crystal	symmetry	case	functional	remark	result
Ag4Ga4Se7S	P1, triclinic	-	PBEsol	-	V/N 24 Å3/atom
Y2Ta2C3(001) surface	C2/m, monoclinic	16.3-Å-thick slab	SevenNet-0 (machine-learned potential)	-	surface formation energy 1.3 J m⁻²
Sn3PO4F3	P1	H substituting for O (1-fold site), 1 in 12	r²SCAN	-	total spin moment m_s of the cell 1 Bohr magnetons; largest on-site spin moment 0.045 Bohr magnetons
Pt2AuZn3(110) surface	P4/mmm, tetragonal	6.0-Å-thick slab	HSE06	doubtful: it includes the strain energy of another functional's geometry	surface formation energy 1.4 J m⁻²
Y3IrPd2Al3(10-10) surface	P-62m, hexagonal	12.1-Å-thick slab	LDA	-	E_vac − E_F 2.7 eV
CrPd9Ag2	P4/mmm, tetragonal	Cd-for-Pd substitution (CdPd) (site 1 of 4), 1-in-18 replacement	PBEsol	not the ground state	mean density of states in a window of roughly ±0.4 eV centred on E_F 1.033 states/eV per atom; spin polarization near the Fermi level 20.81 %; largest on-site spin moment 2.886 Bohr magnetons
Pd7Pb8	P2/m, monoclinic	-	PET-MAD-S 1.6 (machine-learned potential)	-	ΔE_f -0.3 eV/atom
Hf2VS4Se2	C2/m, monoclinic	isolated sheet, 2 monolayers	HSE06+D3(BJ)	-	net magnetization 0.1 Bohr magnetons per atom
HfZr3Sb2P2	Cm, monoclinic	-	HSE06	-	calculated energy gap 0.0 eV
InGaAl3As5	Cm	-	PBEsol	-	m_e* 0.07 m_0
rock-salt zinc(II) oxide	-	Ag-for-Zn substitution (AgZn), 1-in-16 replacement	r²SCAN	-	unit-cell edge length a 4.295 Å; ⟨d⟩ from the doped site to its 6 NNs 2.284 Å; volumetric strain based on volume per atom 1.927 %
HfSbTe(100) surface	Immm, orthorhombic	7.7-Å-thick slab	r²SCAN	-	mean distance to the closest neighbouring atom 2.844 Å; distance between the top and bottom atomic planes of the slab 6.357 Å; minimum nearest-neighbour distance 2.726 Å
YZr3C2S2(11-20) surface	P3m1, trigonal	5.2-Å-thick slab	r²SCAN	-	surface formation energy 2.1 J m⁻²
Au3Cu2	C2/m	(001) surface, 4.5 Å film	HSE06	-	calculated energy gap 0.0 eV
SrPtCuZn	R3m, rhombohedral	Hg-for-Zn substitution (HgZn), 1-in-8 replacement	r2SCAN+D3(BJ)-ATM	-	ΔE_sub 0.6 eV
ScAuIn	-	slab cut parallel to the (11-20) plane, thickness: approx. 9 Å	OFR2	-	E_vac − E_F 4.3 eV
Pd3Se4	R-3m, rhombohedral	P-for-Se substitution (PSe) (site 1 of 2), 1-in-16 replacement	r2SCAN+D3(BJ)	-	ΔE_sub 0.8 eV
CaAl2Se4	I422	(100) surface, 14.9 Å film	HSE06	-	surface formation energy 0.1 J m⁻²
La2Cu2Ga	P4/mbm	(101) surface, 5.2 Å film	PBEsol	doubtful	mean density of states in a window of roughly ±0.2 eV centred on E_F 0.834 states/eV per atom
Y2MnNi4P3	P-4m2, tetragonal	neutral N in an interstitial position (N_i), 40 atoms per supercell	r²SCAN	-	maximum host-atom displacement 0.433 Å
InSnBi(11-20) surface	P3m1, trigonal	6.8-Å-thick slab	TM	-	E_vac − E_F 3.9 eV
MoCuAl4	P4/mmm	-	PBEsol	-	elastic tensor component C33 158.7 GPa; elastic tensor component C44 54.69 GPa; Voigt-Reuss-Hill Poisson ratio ν_VRH 0.379
TiRhCu(110) surface	I4mm, tetragonal	8.9-Å-thick slab	r²SCAN	-	calculated energy gap 0.0 eV
VPt4	I4/m	(110) surface, 13.0 Å film	r2SCAN+SOC	-	mean density of states in a window of roughly ±0.2 eV centred on E_F 1.116 states/eV per atom